| compound | symmetry | functional | remark | result | experiment |
|---|---|---|---|---|---|
| SnMg2SrSi | I4mm | DFT-r2SCAN | metallic, and in good metals electrons carry most of the heat | electronic thermal conductivity by Wiedemann Franz at 300 K (PBEsol) 16 W/(m K); bulk over shear modulus 1.55; longitudinal sound speed 4.91 km/s; transverse sound speed 2.89 km/s; mean sound speed 3.20 km/s; Debye temperature 325 K; minimum lattice thermal conductivity 0.69 W/(m K) | - |
| Rb2Na2OsO6 | C2/m | DFT-r2SCAN | - | hole mass (along b) 8.7 m_e; hole mass (at 11° from the normal to the bc plane) 20 m_e | - |
| RbCe2P3O12 | R-3c | DFT-r2SCAN | - | energy of formation -2.91 eV/atom | - |
| PdMg11Ca | C2/m | DFT-r2SCAN | - | interband ε2 (3 eV) 5.0; interband ε2 (5 eV) 1.6 | - |
| In2Pd3Ca | P6_3/mmc | DFT-r2SCAN | - | states at the Fermi level per eV per atom of its element (Ca 3d) 0.28; states at the Fermi level per eV per atom of its element (Pd 4d) 0.20; states at the Fermi level per eV per atom of its element (In 5s) 0.077; states at the Fermi level per eV per atom of its element (In 5p) 0.49 | - |
| Zn3CuPd | Pnma | DFT-r2SCAN | - | nearest neighbours (Cu–Zn) 2.51 Å; nearest neighbours (Pd–Zn) 2.63 Å | - |
| GaPdAc | P-6m2 | DFT-r2SCAN | - | unscreened plasma energy of free electrons 4.85 eV; least unscreened plasma energy over polarisations 4.50 eV; lowest plasmon 2.89 eV; width of clear window above plasmon 0.00 eV; plasmonic quality −ε1/ε2 at 633 nm 1.2; sunlight absorbed by an opaque piece 35 % | - |
| Pd2LiNaF6 | R3 | DFT-r2SCAN | - | electron density of states mass 7.5 m_e; effective density of conduction states at 300 K 5.1e+20 per cm³; distance to the next conduction band of its spin 0.10 eV; distance to the conduction bottom of the other spin 0.09 eV; hole mass 15 m_e; hole density of states mass 16 m_e | - |
| NiPS | P2_1/c | DFT-r2SCAN | - | states at the Fermi level 0.42 per eV per atom | - |
| HgK4P2 | R-3m | r²SCAN+rVV10 | - | bulk modulus 19 GPa | - |
| C9H8O | P21/c | r²SCAN+rVV10 | - | electrons per atom (filled shells, C 2p) 2.8; band centre from the valence band top (filled shells, C 2p) -4.52 eV; electrons per atom (filled shells, H 1s) 0.7; band centre from the valence band top (filled shells, H 1s) -5.52 eV; electrons per atom (filled shells, O 2p) 4.6; band centre from the valence band top (filled shells, O 2p) -3.00 eV | - |
| C2H8Cl3MnN | P2_1/c | r²SCAN+rVV10 shifted to the HSE06 gap | - | refractive index at 589 nm (at 5° from a) 1.64; refractive index at 589 nm (along b) 1.65; refractive index at 589 nm (nearly perpendicular to the ab plane) 1.68 | - |
| Ag6PdCa2 | C2/m | DFT-r2SCAN | - | states at the Fermi level 0.33 per eV per atom | - |
| rutile-type chromium dioxide | - | DFT-r2SCAN | - | Curie temperature 795 K; mean field temperature 1050 K; Curie Weiss temperature 1050 K; magnon bandwidth 424 meV | Curie temperature 391 K (rutile) |
| MgCu2-type Ni2Y | - | DFT-r2SCAN | - | absorption of a small sphere in water (400 to 700 nm) 15 μm²/μm³; absorption of a small sphere in water (700 to 1350 nm) 4.2 μm²/μm³ | - |
| Ba2Pd5Au5 | Pmmm | DFT-r2SCAN | - | states at the Fermi level per eV per atom of its element (Ba 5d) 0.10; states at the Fermi level per eV per atom of its element (Pd 4d) 0.25; states at the Fermi level per eV per atom of its element (Au 5d) 0.055 | - |
| Si2(CN2)N2 | Aea2 | DFT-r2SCAN | - | mean Bader basin volume (Si) 3.1 Å³; mean Bader basin volume (C) 6.6 Å³; mean Bader basin volume (N) 18.9 Å³ | - |
| Hg2TcBr8 | C2/m | r²SCAN+rVV10 shifted to the HSE06 gap | - | theoretical onset above band gap 0.08 eV; onset of direct absorption at 10 per μm 2.51 eV; direct absorption at 589 nm 0.00 per μm; efficiency of an ideal solar cell 0.5 μm thick by direct absorption 17.5 % | - |
| simple cubic arsenic | - | DFT-r2SCAN | - | elastic constant (C11) 205 GPa; elastic constant (C12) 27.2 GPa; elastic constant (C44) 35.0 GPa | - |
| Ni4Sr3Ge4 | I-43m | DFT-r2SCAN | - | permittivity at 633 nm (ε1) -4.6; permittivity at 633 nm (ε2) 17 | - |
| C7H6ClN5Zn | P2_1/c | r²SCAN+rVV10 | - | field gradient Vzz (Zn) 1.75 ×10²¹ V/m²; field gradient's asymmetry (Zn) 0.95; quadrupole coupling size (Zn) 5.16 MHz; highest NQR line (Zn) 1.38 MHz; field gradient Vzz (Cl) 12.5 ×10²¹ V/m²; field gradient's asymmetry (Cl) 0.15 | - |
| Co3Ti2Ge2 | R3m | DFT-r2SCAN | - | log moment slope with log volume 2.41; hydrostatic bulk modulus 184 GPa | - |
| MgYCa | I4mm | DFT-r2SCAN | - | energy of formation 0.00 eV/atom | - |
| CuLa3SiS7 | P6_3 | DFT-HSE06 | - | theoretical least direct gap 2.82 eV; theoretical band gap with spin-orbit coupling 2.65 eV | - |
| Ni2Ga | P63/mmc | DFT-r2SCAN | - | nearest neighbours (Ni–Ga) 2.31 Å; nearest neighbours (Ni–Ni) 2.48 Å | - |
| ZnK2Br3Cl | P2_1/m | r²SCAN+rVV10 | - | density 3.23 g/cm³ | - |
| C13H12CrO5 | P-1 | r²SCAN+rVV10 | - | electron density of states mass 9.2 m_e; effective density of conduction states at 300 K 7e+20 per cm³; distance to the next conduction band 0.00 eV; hole density of states mass 31 m_e; effective density of valence states at 300 K 4.3e+21 per cm³; distance to the next valence band 0.00 eV | - |
| FeNbP2 | Pnma | DFT-r2SCAN | - | log moment slope with log volume 2.42; hydrostatic bulk modulus 159 GPa | - |
| NiMnLaP2 | I-4m2 | r²SCAN with spin–orbit coupling | - | magnetic anisotropy constant -1.00 MJ/m³; magnetic anisotropy energy -0.54 meV per magnetic atom; spin magnetisation 0.54 T | - |
| Ga2Pt2PdLa | P-3m1 | DFT-r2SCAN | - | mean Bader charge (La) 1.69 e; mean Bader charge (Pd) -0.27 e; mean Bader charge (Pt) -1.28 e; mean Bader charge (Ga) 0.58 e | - |
| Zn(TFSI)2 | P2_1/c | r²SCAN+rVV10 | - | shear modulus 10.7 GPa; Young's modulus 26.2 GPa; Poisson ratio 0.22; density 2.72 g/cm³; hydrostatic bulk modulus 15.4 GPa; universal anisotropy index 0.68 | - |
| Zn3La3Si | Imm2 | DFT-r2SCAN | - | bulk modulus 54 GPa | - |